compound & system & functional & remark & stable charge with the Fermi level at the VBM of Ge [e] & stable charge with the Fermi level at the CBM of Ge [e] \\
\hline
H interstitial close to the Ge(110)/GeO$_2$ interface & 2.4 Å into the Ge from interface 2, bonded to 2 Ge at charge +1, bonded to 1 Ge at charge -1 & TASK & one site in one model; shallow levels aren't counted & 1 & -1 \\